calcium neodymium aluminum oxide (CaNdAlO4) in P4/nmm by r²SCAN+rVV10 (remark: 4f levels left out) -> theoretical smallest direct band-gap energy Eg,dir 3.82 eV
BaSrPdF6 in Aea2 by r2SCAN -> theoretical smallest direct band-gap energy Eg,dir 2.10 eV